First-principles data

formula  space group  theory  result
ThRhSi  P63/mmc  GGA-PBEsol  logarithmic average phonon frequency ω_log 6.7 meV; London penetration depth λL in the clean limit 81 nm; superconducting coherence length in the clean limit 10 nm; relative width of the superconducting gap distribution on the Fermi surface 50 %; λ⟨ω²⟩ 235 meV²
ordered K₀.₅Na₀.₅SbS₂  C2, #5  r2SCAN meta-GGA  ΔHf -0.82 eV per atom
YTi₂O₅F  Pmc2₁, #26  r2SCAN meta-GGA  ΔHf -3.55 eV per atom
LaAu  Pnma, #62  phonons alone in PBEsol, at 300 K  electron mean free path λ (300 K) 4.5 nm